orthorhombic Ni₂LaSi (Pmmn) by HSE12 => calculated band-gap energy 0.00 eV
tetragonal PbO (plumbous oxide) (I4/m), shear strain of +2.4% between the [100] and [001] directions by HSE06 (remark: doubtful: the k-points may have missed a band edge, or a crossing of bands) => calculated band-gap energy 2.09 eV; vs experiment: unstrained PbO (phase not stated): band gap 2.8 eV